crystal; case; functional; remark; result
pristine W(110); "reaction [C2H3O2]* + HfCp2Cl2 → Cl* + [C2H3O2]Hf(C5H5)2Cl* (HfCp2Cl2 = dichlorobis(cyclopentadienyl)hafnium) at a full inhibitor layer of acetic acid (bound by AcOH → C2H3O2* + ½ H2; 7.4 per nm²), less one molecule per cell,, 1.48 nm² surface unit cell, gas-phase pressure of 10 Pa"; transition-state theory on optB88-vdW//r2SCAN+rVV10; "not checked against measurements; a structure isn't fully relaxed; an upper limit; from a constrained structure, not a true saddle; the final products' energy is unknown; the true top may be higher; with estimated vibrations"; "log10 of net reaction events per site per second at 150 °C, disregarding competing reactions -19.6; log10 of net reaction events per site per second at 250 °C, disregarding competing reactions -16.2; log10 of net reaction events per site per second at 350 °C, disregarding competing reactions -13.9"
non-crystalline InGaZnO4; "O atom (bonded to 2 In and 2 Zn; 3.37 Å from the defect) at an O vacancy (charge +2; the missing O was bonded to 2 In, 1 Ga and 1 Zn; nearest metals In at 2.3 Å, In at 2.3 Å, Zn at 2.5 Å, Ga at 2.9 Å and Ga at 3.2 Å)"; DFT (r2SCAN); "such values missed their lab check; a learned potential made the glass"; "nuclear quadrupole coupling constant C_Q of ¹⁷O 3.29 MHz; quadrupolar asymmetry 0.65"
second transition state in the aqueous cleavage of the Mo-O bond of MoO2(OH)-OMoO2OH (a cluster model of MoO3) by two HF; "3 further explicit waters, etchant at 1 mol/L, its parts already together, a path on which the metal first binds the new group; at this point: Mo-F forms and H transfer"; B3LYP-D4/C-PCM; -; "distance between the central Mo and the leaving O 1.928 angstrom; imaginary-mode frequency νi (magnitude) 56 cm^-1; length of the forming Mo–F bond 3.262 angstrom; angle between the forming bond and the leaving-group bond 85 °"
Sc-substituted Pbca ZrO2 (antipolar orthorhombic), Sc/(all cations) = 6.25%, compensating O vacancy site fraction = 1.56%; lattice-matched to the polar phase's (111) plane under +2% biaxial strain, own minimum-energy orientation, cation disorder from a single Zr30Sc2O63 SQS; DFT (PBEsol); not checked against measurements; "min(apc, bpc, cpc) 5.070 angstrom; intermediate axis length of the pseudocubic unit cell 5.127 angstrom; pseudocubic long-axis length 5.276 angstrom"
gas-phase reaction MoO2Br2 + Si(OCH3)(OSiH3)3 → MoO2(CH3O)Br + SiBr(OSiH3)3; "second reactant: a molecular model of a methoxy group; surface modeled: silica"; ωB97M-V//ωB97X-D3(BJ); not checked against measurements; "ΔH_rxn at 298 K 32.1 kJ/mol; reaction free energy ΔG at 100 °C and 1 bar 28.6 kJ/mol; reaction free energy ΔG at 200 °C and 1 bar 27.7 kJ/mol; reaction free energy ΔG at 300 °C and 1 bar 26.7 kJ/mol; reaction free energy ΔG at 400 °C and 1 bar 25.7 kJ/mol"
Se vacancy filled by OH in a freestanding 2H-WSe2 monolayer; -; r2SCAN+rVV10; such values missed their lab check; "transition level ε(0/+) measured from the VBM 1.18 eV; transition level ε(0/+) measured down from the CBM 0.52 eV; ε(+1/0) − E_vac -4.16 eV; transition level ε(−/0) measured from the VBM 1.73 eV; transition level ε(−/0) measured down from the CBM -0.03 eV; ε(0/-1) − E_vac -3.61 eV"
gaseous InBr3(PMe3); name: tribromo(trimethylphosphine)indium; binary-encounter-Bethe (BEB) theory on Hartree-Fock orbitals with an ωB97M-V threshold; not checked against measurements; "peak total electron-impact ionisation cross-section 26.7 Å²; electron energy at the ionization cross section maximum 68 eV"
lithium and indium co-doped ZnO, hexagonal BN-like polymorph with planarity enforced, 8.33% and 8.33% of cation sites respectively; zero pressure, one Zn40Li4In4O48 SQS; HSE06 on r2SCAN+rVV10 geometries; not checked against measurements; ΔE vs. wurtzite (B4) 82.4 meV per formula unit
amorphous SiO2 with 4.1 OH per nm²; reaction HCOOH → O2CH* + H* (by O-H scission, opening one of the surface's Si-O bonds), 1.45 nm² cell, gas at 10 Pa; transition-state theory on optB88-vdW//r2SCAN+rVV10; "r2SCAN+rVV10 missed its lab check on sticking probabilities; a lower path may exist; one patch of a glass that a learned potential made; the slab has a lower form; with estimated vibrations"; log10(k/s⁻¹) from the adsorbed state at 250 °C 1.0
amorphous 4:2:3 indium-gallium-zinc oxide; "Ga atom (bonded to 4 O; 3.96 Å from the defect) at an O vacancy (charge +2; the missing O was bonded to 2 In, 1 Ga and 1 Zn; nearest metals Ga at 2.1 Å, In at 2.4 Å, In at 2.5 Å, Zn at 2.7 Å and In at 3.0 Å)"; DFT (r2SCAN); "not checked against measurements; a learned potential made the glass; without the cell's charged background, about 0.2 eV higher per unit of positive charge; with the core hole its sign may differ"; "Ga 1s binding energy shift in the initial-state approximation, relative to the Ga mean in the pristine film 0.11 eV; change in the atom's initial-state Ga 1s binding energy on introducing the defect 0.17 eV"
Si(100)-(2×1) with the dangling bond of each dimer atom saturated by H; "band of the rock of CH3 bonded to Al (the 2nd highest in wavenumber of 3 such; 2 modes per cell) at the reacting site after the step Si-H* + AlMe3 → Si-AlMe2* + CH4, slab model with a cell area of 1.2 nm²"; DFT (PBEsol); "not checked against measurements; the product may have lower forms"; IR intensity per cell with the field normal to the surface 0.4 km/mol
the reaction Al(C2H5)2(acac)* → Al(C2H5)(acac)* + C2H5* on Al/Ni-terminated NiAl(110); acac: acetylacetonate; harmonic transition-state theory on RPBE//rev-vdW-DF2; the reactant is unbound in this method, so this means little; "log10 of the forward rate constant in s⁻¹ at 200 °C 0.9; log10 of the forward rate constant in s⁻¹ at 300 °C 2.8; log10 of the forward rate constant in s⁻¹ at 400 °C 4.2"